Mg3SbAs5 (space group Cc) was studied in r²SCAN, where its average bond length from Sb to its 7 closest atoms equals 2.987 Å and its average bond length from As to its 7 closest atoms equals 2.941 Å.
Al substituting for Ga (site 4 of 4) in Ga6AsSb5 (space group R3) (1 in 12) was studied in r²SCAN, where its length of lattice vector a equals 7.394 Å, its length of lattice vector c equals 21.13 Å, its mean dopant–neighbour distance over the 4 closest atoms equals 2.649 Å and its lattice volume change on a per-atom basis equals 0.227 %.